Within GGA-PBEsol, the N_i⁰ defect in tetragonal NiRh2Mg [I-4m2, tetragonal] (32-atom cell) (remark: doubtful: the average over energy may be far from the value at the Fermi level itself, and can even change the other way) is found to have a density of states N(E) averaged over approximately EF ± 0.4 eV of 1.071 states/eV per atom.

orthorhombic SnIn3Cu4 [Pmm2, orthorhombic] was studied in r2SCAN+SOC, where its density of states N(E) averaged over approximately EF ± 0.4 eV equals 0.304 states/eV per atom.

Within HSE, orthorhombic CuTiB [Cmcm, orthorhombic] is found to have a density of states N(E) averaged over approximately EF ± 0.4 eV of 0.235 states/eV per atom.

The Va_In⁰ defect in cubic InCo4Mn [F-43m, cubic] (24-atom cell) was studied in GGA-PBEsol, where its density of states N(E) averaged over approximately EF ± 0.4 eV equals 1.149 states/eV per atom, its spin polarization ratio near the Fermi energy equals -52.21 % and its maximum local spin moment equals 3.410 Bohr magnetons.

hexagonal InZr2 [P63/mmc, hexagonal] was studied in N12, where its density of states N(E) averaged over approximately EF ± 0.4 eV equals 1.078 states/eV per atom.

Within AM05, the Cr_Al defect in B2 ruthenium monoaluminide [Pm-3m, cubic] (1 in 16) is found to have a density of states N(E) averaged over approximately EF ± 0.4 eV of 0.795 states/eV per atom.

The Ni_Fe defect (site 2 of 2) in tetragonal Pt3CoFe2 [P4/mmm, tetragonal] (25% Ni) was studied in WC, where its density of states N(E) averaged over approximately EF ± 0.4 eV equals 1.101 states/eV per atom, its spin polarization ratio near the Fermi energy equals -40.00 %, its net spin magnetization integrated over the cell equals 14.94 Bohr magnetons and its maximum local spin moment equals 2.937 Bohr magnetons.

Nb7Mo [I4/mmm] was studied in GGA-PBEsol, where its density of states N(E) averaged over approximately EF ± 0.4 eV equals 1.244 states/eV per atom.

Within HSE, the Ni_Ir⁰ defect in orthorhombic IrNiCuS4 [Imma, orthorhombic] (28-atom cell) is found to have a density of states N(E) averaged over approximately EF ± 0.4 eV of 0.248 states/eV per atom.

Sn substituting for Si in Ge3SiC4 [Pm] (1 in 4) was studied in r2SCAN+D3(BJ), where its density of states N(E) averaged over approximately EF ± 0.4 eV equals 0.226 states/eV per atom.

hexagonal IrB (iridium monoboride) [P63/mmc, hexagonal] was studied in r2SCAN+rVV10, where its density of states N(E) averaged over approximately EF ± 0.4 eV equals 0.138 states/eV per atom.

Within GGA-PBEsol, triclinic Cr2Ti6C3N5 [P1, triclinic] is found to have a density of states N(E) averaged over approximately EF ± 0.4 eV of 0.357 states/eV per atom, a spin polarization ratio near the Fermi energy of -1.04 % and a maximum local spin moment of 1.681 Bohr magnetons.

The Nb_V defect (site 1 of 2) in orthorhombic V3CaSb4 [Fmmm, orthorhombic] (1 in 12) was studied in WC, where its density of states N(E) averaged over approximately EF ± 0.4 eV equals 0.799 states/eV per atom.

Within LDA, rhombohedral Ni4SrO8 [R-3m, rhombohedral] is found to have a density of states N(E) averaged over approximately EF ± 0.4 eV of 0.690 states/eV per atom, a spin polarization ratio near the Fermi energy of 38.18 % and a maximum local spin moment of 0.887 Bohr magnetons.

Within HSE, a neutral As vacancy in CaLaPd2As2 [P-3m1] (24-atom cell) (remark: doubtful) is found to have a density of states N(E) averaged over approximately EF ± 0.4 eV of 0.240 states/eV per atom.

Fe2NiB2 [P4/mbm] was studied in HSE12s, where its density of states N(E) averaged over approximately EF ± 0.4 eV equals 0.195 states/eV per atom, its spin polarization ratio near the Fermi energy equals -36.91 % and its maximum local spin moment equals 3.010 Bohr magnetons.

The Va_Ir⁰ defect in orthorhombic IrMo3Ta4 [Pmmm, orthorhombic] (32-atom cell) was studied in r2SCAN+SOC, where its density of states N(E) averaged over approximately EF ± 0.4 eV equals 0.578 states/eV per atom.

Within HSE, tetragonal Ni4Nb2TaHfSi8 [I4mm, tetragonal] is found to have a density of states N(E) averaged over approximately EF ± 0.4 eV of 0.229 states/eV per atom, a spin polarization ratio near the Fermi energy of -17.94 % and a maximum local spin moment of 0.577 Bohr magnetons.

monoclinic W2Ta2Se7Te [Pm, monoclinic] was studied in LDA, where its density of states N(E) averaged over approximately EF ± 0.4 eV equals 0.499 states/eV per atom.

Within r²SCAN, the W_Mo defect in orthorhombic Pt2MoSi3 [Pmc21, orthorhombic] (1 in 4) is found to have a density of states N(E) averaged over approximately EF ± 0.4 eV of 0.193 states/eV per atom.

Within HSE, the Ir_Ru defect in orthorhombic RuTaP [Pnma, orthorhombic] (1 in 8) is found to have a density of states N(E) averaged over approximately EF ± 0.4 eV of 0.218 states/eV per atom.

Within GGA-PBEsol, the Zr_Ti defect (next to 7 Al and 7 Ti) in rhombohedral Al2Ti3 [R-3m, rhombohedral] (1 in 21) is found to have a density of states N(E) averaged over approximately EF ± 0.4 eV of 0.950 states/eV per atom, a spin polarization ratio near the Fermi energy of -0.71 %, a net spin magnetization integrated over the cell of 4.973 Bohr magnetons and a maximum local spin moment of 0.385 Bohr magnetons.

Within GGA-PBEsol, the Pt_Rh defect in tetragonal Rh2IrHf [P4/mmm, tetragonal] (1 in 16) is found to have a density of states N(E) averaged over approximately EF ± 0.4 eV of 0.820 states/eV per atom.

The Al_Mg defect (next to 3 Ca, 1 Mg and 12 Zn) in monoclinic Zn8Mg3Ca [Cm, monoclinic] (1 in 9) was studied in r2SCAN+SOC, where its density of states N(E) averaged over approximately EF ± 0.4 eV equals 0.286 states/eV per atom.

Within HSE, trigonal Ag7Cu2 [P-31m, trigonal] is found to have a density of states N(E) averaged over approximately EF ± 0.4 eV of 0.218 states/eV per atom.

Within r²SCAN, the Va_Pt⁰ defect (next to 8 Pt and 4 Ti) in tetragonal Pt6TiY [P4/mmm, tetragonal] (32-atom cell) is found to have a density of states N(E) averaged over approximately EF ± 0.4 eV of 0.473 states/eV per atom.

Within WC, hexagonal Al6Sr5 [P-6m2, hexagonal] is found to have a density of states N(E) averaged over approximately EF ± 0.4 eV of 0.620 states/eV per atom.

Within HSE, Ni7AgB4 [Amm2] (far pair) is found to have a density of states N(E) averaged over approximately EF ± 0.4 eV of 0.337 states/eV per atom.

Within r2SCAN+SOC, the Y_La defect in orthorhombic Ta2LaN4 [Cmcm, orthorhombic] (1 in 6) is found to have a density of states N(E) averaged over approximately EF ± 0.4 eV of 0.164 states/eV per atom.

Within GGA-PBEsol, the H_i⁰ defect in monoclinic ZrAl3 (zirconium trialuminide) [C2/m, monoclinic] (32-atom cell) (remark: doubtful: it relaxed to a cell whose proportions differ from the given one's by over 8%) is found to have a density of states N(E) averaged over approximately EF ± 0.4 eV of 0.263 states/eV per atom.

Within mBEEF, the Rh_Ir defect (13-fold site) in tetragonal Ir3Si [I4/mcm, tetragonal] (16.7% Rh) is found to have a density of states N(E) averaged over approximately EF ± 0.4 eV of 0.620 states/eV per atom.

The Va_Pt⁰ defect (site 3 of 4) in tetragonal Cu2Pt9Cr [P4/mmm, tetragonal] (48-atom cell) was studied in GGA-PBEsol, where its density of states N(E) averaged over approximately EF ± 0.4 eV equals 1.028 states/eV per atom, its spin polarization ratio near the Fermi energy equals 16.57 %, its net spin magnetization integrated over the cell equals 10.29 Bohr magnetons and its maximum local spin moment equals 2.420 Bohr magnetons.